Simulation summary

[DFT-r2SCAN] BaNpVO6 [No. 149]: ΔE_f = -3.02 eV atom⁻¹
[DFT-r2SCAN] Ba2Pt3AuGe4 [No. 115]: unscreened Drude plasma energy = 4.38 eV, lowest principal unscreened plasma frequency = 3.09 eV, first (lowest) plasmon energy = 12.53 eV, −ε_1/ε_2 at 633 nm = 0.51, opaque-surface solar absorptance α_sol = 39 %, fraction of daylight transmitted by a 10-nm-thick film = 34 %
[DFT-r2SCAN] SrPd2Au4 [I4/mmm]: R(450 nm) = 50 %, R(550 nm) = 53 %, R(633 nm) = 59 %, R(650 nm) = 59 %
[DFT-r2SCAN] InGeIrO6 [P-31c]: K/G = 2.26, P-wave velocity V_P = 6.13 km s⁻¹, S-wave velocity V_S = 3.23 km s⁻¹, mean acoustic wave velocity = 3.62 km s⁻¹, Debye temp. = 482 K, minimum lattice thermal conductivity = 1.4 W/m-K
[r²SCAN shifted to the HSE06 gap] RbCeVO5 [C2/c]: refractive index (589 nm, nearly ⊥ bc plane) = 1.91, index of refraction along b at a wavelength of 589 nm = 1.98, refractive index at 8° from [001] at a wavelength of 589 nm = 2.09
[DFT-r2SCAN] Ti6Ga2C [No. 123]: plasma frequency = 2.67 eV, root-mean-square Fermi velocity = 2.45 ×10⁵ m/s, resistivity–mean free path product (ρλ) = 17.6 ×10⁻¹⁶ Ω m²
[r²SCAN+rVV10] OsBrCl4 [No. 2]: Os–Cl nearest-neighbor distance = 2.24 Å, Os–Br nearest-neighbor distance = 2.37 Å
[DFT-r2SCAN] InBO2 [No. 76]: mean atomic volume = 15.2 Å³ per atom
[DFT-r2SCAN] LaMg2InSi [No. 107]: μ_0M_s = 0.030 T, spin polarization P at the Fermi energy = -4 %
[DFT-r2SCAN] Ca2CoCuN [No. 123]: average volume of calcium atoms by Bader partitioning = 13.6 Å^3, average volume of cobalt atoms by Bader partitioning = 18.6 Å^3, average volume of copper atoms by Bader partitioning = 28.1 Å^3, average volume of nitrogen atoms by Bader partitioning = 13.6 Å^3
[DFT-r2SCAN] Ca3Ga2O6 [No. 139]: K/G = 2.66, P-wave velocity V_P = 6.93 km s⁻¹, S-wave velocity V_S = 3.47 km s⁻¹, mean acoustic wave velocity = 3.89 km s⁻¹, Debye temp. = 503 K, minimum lattice thermal conductivity = 1.5 W/m-K
[DFT-r2SCAN] ordered Ba0.5Ca1.5Zn [No. 99]: EFG V_zz (Ba) = -8.70 ×10²¹ V/m², electric field gradient asymmetry η at the barium nucleus = 0.00, Ba quadrupolar coupling constant C_Q (absolute value) = 49.6 MHz, max. NQR freq. (Ba) = 24.8 MHz